First-principles data

r²SCAN run on HfSi2GeO8 [Cmmm] finished: mean electron effective mass = 0.49 m_e